DFT results

| crystal | symmetry | system | functional | remark | result |
|---|---|---|---|---|---|
| a free-standing (10-10) film of 4 cation layers cut from hexagonal (P-3m1) La2O3 | - | indexed on a 3.9 × 3.9 × 6.1 Å cell, 2×1 cell, with 2 H2O taken up on each face per 48 Å² cell | r2SCAN+rVV10 | not checked against measurements | surface stress along the cell's 7.86 Å edge (positive if tensile) 1.81 N/m; surface stress perpendicular to the cell's 7.86 Å edge (positive if tensile) -0.25 N/m; magnitude of the shear surface stress along the cell's 7.86 Å edge 0.06 N/m |
| 4H-SiC | - | arsenic incorporated on the silicon sublattice adjacent to scandium incorporated on the silicon sublattice, ground-state configuration in each charge state | DD-r2SCAN | not checked against measurements | lowest principal value of the elastic dipole (positive if it expands the crystal) (charge +1, Fermi level at the valence band top) 9.0 eV; middle principal value of the elastic dipole (positive if it expands the crystal) (charge +1, Fermi level at the valence band top) 19.5 eV; highest principal value of the elastic dipole (positive if it expands the crystal) (charge +1, Fermi level at the valence band top) 19.9 eV |
| clean RuAl(110) surface with an adsorbed Pt_2 cluster | - | lowest-lying isomer found, unreacted with the support | PBEsol | the same calculation in r2SCAN+rVV10 missed its lab check | binding energy per atom against isolated adatoms (positive if bound) 0.05 eV; energy to detach one atom as an isolated adatom 0.10 eV; energy per atom relative to the bulk metal 0.29 eV |
| amorphous In-Ga-Zn-O (In:Ga:Zn = 1:3:6) | - | O atom (bonded to 2 In and 2 Zn; 3.50 Å from the defect) at interstitial H (charge -1; as a hydroxyl; nearest metals Zn at 2.5 Å, Zn at 2.6 Å, In at 2.7 Å, In at 2.8 Å and In at 3.1 Å) | HSE06 on r2SCAN geometries | such values missed their lab check; a learned potential made the glass; metals trap two of the electrons, and in HSE06 such forms are almost never as stable as charge +1 | quadrupole coupling C_Q of ¹⁷O -3.54 MHz |
| NO* → N* + O* on Rh(100) | - | - | r2SCAN+rVV10//rev-vdW-DF2 | not checked against measurements | reaction energy (each species adsorbed separately) -1.17 eV |
| near-interface C dangling-bond defect (three Si neighbors) in the polar-face SiO2/4H-SiC stack after substitution of B for the undercoordinated atom | - | 4H-SiC(000-1) C-face/SiO2, interface no. 2, 1.0 Å on the semiconductor side | HSE06 | one site in one model; shallow levels aren't counted | stable charge with the Fermi level at the VBM of 4H-SiC 1 e; stable charge with the Fermi level at the CBM of 4H-SiC -1 e |
| adsorbate-free W (110) facet | - | O atom (bonded to H, and to 3 W of the surface) of intact adsorbed OH, areal coverage of 0.88 per square nanometer | r2SCAN ΔSCF on r2SCAN+rVV10 geometries | its lab check passed, but had no case like this | core-level O 1s binding energy (from the Fermi level, calibrated to one measured line) 532.71 eV |
| amorphous gallium zinc oxide with an atomic Ga:Zn ratio of 5:1 | - | O atom (bonded to 3 Ga; to 2 Ga without the defect; 3.70 Å from the defect) at interstitial H (charge -1; as H on metal; nearest metals Ga at 1.7 Å, Ga at 1.9 Å, Ga at 2.7 Å, Ga at 3.3 Å and Ga at 3.4 Å) | LAK on r2SCAN geometries | such values missed their lab check; a learned potential made the glass; usually not the lowest form at this charge | quadrupole coupling C_Q of ¹⁷O 5.99 MHz |
| ordered Ga0.25Al0.75P | P-43m, #215 | cerium incorporated on the aluminum sublattice, ordered alloy | r2SCAN | - | distance from the Ce atom to its nearest neighbour, P (charge +1) 2.64 Å; displacement of the Ce atom from the lattice site (charge +1) 0.38 Å; distance from the Ce atom to its nearest neighbour, P (charge 0) 2.73 Å; displacement of the Ce atom from the lattice site (charge 0) 0.09 Å |
| a-HfO2/a-SiO2 stack | - | O atom (bonded to 3 Hf at 2.05 to 2.11 Å; 2.5 Å from the defect's centre; 2.1 Å into the amorphous HfO2 from the interface) at an O vacancy with added H (charge -1; 1.6 Å into the amorphous HfO2 from the interface) in a stack | PBEsol ΔSCF on HSE06 geometries | atoms' shifts narrowly missed their lab check; one small model of the interface; includes a wider rearrangement of the stack; atoms move off their sites | core-level O 1s binding-energy shift (relative to the mean line inside the amorphous HfO2 without the defect) -0.33 eV; initial-state part of the O 1s shift (relative to the mean line inside the amorphous HfO2 without the defect) -0.38 eV; final-state (screening) part of the O 1s shift (relative to the mean line inside the amorphous HfO2 without the defect) 0.05 eV |
| monoclinic ZrO2 | P21/c | Al on Zr's site next to Sc on Zr's site, charge -1, spin 1/2, about C1 symmetry, nucleus: Zr with 7 O at 2.05 to 2.31 Å, 2.31 Å from the atom with the most spin | PBEsol on HSE06 geometries | this charge is never the stable one; the isotropic part lacks core polarization | axial ⁹¹Zr hyperfine coupling b (A∥ = a + 2b) 0.43 MHz |
| bilayer of PtSSe (S-Pt-Se from the bottom) in AbC BaC stacking | - | stacking sequence read from the bottom up, capital letters denote anions | LDA | not checked against measurements | valence band maximum relative to the vacuum above -5.010 eV; conduction band minimum relative to the vacuum above -4.392 eV |
| TiO2(001) (anatase, hydroxylated, terminal OH at 4.7 nm⁻²) | - | surface Ti atom (bonded to 4 O, and to O of the adsorbate; 1.5 Å below the adsorbate-free surface's top heavy atom) beside the adsorbed product of the step OH* + MeOH → OMe* + H2O, areal coverage of 0.78 per square nanometer | HSE06 ΔSCF on r2SCAN+rVV10 geometries | the real surface's full reconstruction is left out; the product may have lower forms; less sure for a transition metal in a compound | core-level Ti 2p3/2 binding-energy shift (relative to the substrate's own line) -0.43 eV |
| amorphous indium zinc oxide with an atomic In:Zn ratio of 1:1 | - | O atom (neighbours In at 2.09 Å (which has 5 O), Zn at 2.11 Å (5 O), In at 2.12 Å (5 O), In at 2.19 Å (6 O)), melt-quench model no. 6, without defects, 1 eV smearing, energy calibration from the experimental ZnO peak position | LAK with a full core hole on r2SCAN geometries | such values missed their lab check; a learned potential made the glass | onset of the O K-edge absorption (where the cross-section reaches 0.25 Mb) 531.94 eV; centroid of the O K-edge absorption (over 528 to 548 eV) 538.33 eV; peak energy of the O K-edge absorption (1st of 3 peaks) 534.5 eV; peak energy of the O K-edge absorption (2nd of 3 peaks) 537.0 eV; peak energy of the O K-edge absorption (3rd of 3 peaks) 539.7 eV |
| CuAl2 | I4/mcm, #140 | random substitution of aluminum by silicon, 4% of Al sites, equivalent to 2.9 per 100 total lattice sites | PBEsol | - | density 4.52 g/cm³; volume change from the perfect crystal with as many sites (uncertain by 0.5 points or more) -0.6 % |
| amorphous HfO2 on amorphous InGaZnO4 | - | Hf atom (bonded to 6 O at 1.96 to 2.41 Å; 2.8 Å from the defect's centre; 4.6 Å into the amorphous HfO2 from the interface) at interstitial H (charge +1; 3.3 Å into the amorphous HfO2 from the interface) in a stack | PBEsol ΔSCF on HSE06 geometries | atoms' shifts narrowly missed their lab check; one small model of the interface; the frozen core made Hf's shifts 21% too large in test molecules | core-level Hf 4f binding-energy shift (relative to the same atom without the defect) 0.27 eV; initial-state part of the Hf 4f shift (relative to the same atom without the defect) 0.27 eV; final-state (screening) part of the Hf 4f shift (relative to the same atom without the defect) 0.00 eV |
| gas-phase ligand exchange Mo(CH2CHCH2)Cp(CO)2 + Al(C2H5)3 → Mo(C2H5)Cp(CO)2 + Al(CH2CHCH2)(C2H5)2 | - | - | transition-state theory with Eckart tunneling on ωB97M-V//ωB97X-D3(BJ) | not checked against measurements | log10 of the reaction probability per collision (100 °C, high-pressure limit) -21.4; log10 of the reaction probability per collision (200 °C, high-pressure limit) -18.3; log10 of the reaction probability per collision (300 °C, high-pressure limit) -16.2; log10 of the reaction probability per collision (400 °C, high-pressure limit) -14.7 |
| SiO2(101) (α-cristobalite), 4.9 nm⁻² single silanols + 4.9 nm⁻² added HCl | - | one impact of a neutral 25 eV Ar atom, perpendicular incidence, aimed 0.1 Å off the highest Si atom, path 1.42 Å from Cl (2.3 Å above the top) and 0.07 Å from H (0.8 Å above the top), substrate at 0 K, depths from the host's highest atom, positive downward, negative above | r2SCAN molecular dynamics | the total energy wasn't well conserved; one trajectory, not a mean | kinetic energy of the slab (at 484.3 fs) 2.86 eV |
| baddeleyite-type HfO2 | - | carbon incorporated on the oxygen sublattice adjacent to lanthanum incorporated on the hafnium sublattice, O site, CN = 4 (Hf), d_avg = 2.20 Å, M = 1 μB (q = 0), 0 μB (q = -1) | HSE06 | such barriers missed their lab check, and real ones can be far lower | classical capture barrier from the configuration-coordinate curves (electron capture at charge 0) 0.48 eV; Marcus capture barrier (electron capture at charge 0) 0.40 eV |
| Mo2C | Pbcn, #60 | migration of the iridium interstitial, cell edges ordered a < c < b | r2SCAN | - | Bader charge of Ir (at the transition state) -0.62 e; magnetic moment of Ir (at the transition state) 0 μB; relaxation volume (at the transition state) 16.6 Å³; shortest Ir-C distance (at the transition state) 2.25 Å; shortest Ir-Mo distance (at the transition state) 2.34 Å |
| amorphous InGaZnO4 | - | O atom (bonded to 1 In, 1 Ga and 2 Zn; 3.17 Å from the defect) at an O vacancy with one H 4.0 Å away (charge -1; as H on metal; the missing O was bonded to 1 In, 1 Ga and 1 Zn; the metals nearest to the vacant site are Ga at 1.4 Å, In at 1.7 Å, Zn at 2.2 Å, Zn at 3.3 Å and In at 3.5 Å) | HSE06 on r2SCAN geometries | such values missed their lab check; a learned potential made the glass; metals trap two of the electrons, and in HSE06 such forms are almost never as stable as charge +1 | quadrupole coupling C_Q of ¹⁷O 3.36 MHz |
| gas-phase abstraction Ir(Me-amd)(CO)2 + CH3 → Ir(CH3NC(CH3)NCH2)(CO)2 + CH4 | - | Me-amd: N,N'-dimethylacetamidinate | ωB97X-D3(BJ) | - | C-H distance (reacting bond in the first reactant) 1.10 Å; C-H Mayer bond order (reacting bond in the first reactant) 0.95; Hirshfeld charge on the Ir in the first reactant 0.06 e; Hirshfeld charge on the C at the reaction site in the first reactant -0.07 e |
| hydroxylated wurtzite ZnO(0001) bearing 5.6 bridging OH groups per nm² | - | reaction O-H* + SnCl4 → O-SnCl3* + HCl (first ligand exchange), slab area 1.08 nm² per cell | r2SCAN+rVV10 | other bonds change too; the polar slab has an unscreened field | zero-point correction to the activation barrier (from an intermediate) -0.13 eV; zero-point correction to the transition-state energy (relative to the separated reactants) -0.07 eV; zero-point correction to the adsorption energy before reaction 0.05 eV; zero-point correction to the reaction energy (from the separated reactants to the separated products) -0.10 eV |
| As vacancy near the interface of In0.5Ga0.5P strained in-plane to the GaAs(001) lattice | - | interface 1, 4.9 Å into GaAs, 4×Ga coordination | HSE06 | one site in one model; one charge is only metastable; this method missed its lab check | vertical level above valence band of GaAs (charge +2 to +1) 0.41 eV; relaxation energy after the vertical transition (charge +2 to +1) 0.66 eV; mass-weighted displacement ΔQ between the charge states (+2/+1) 10.7 amu^½ Å |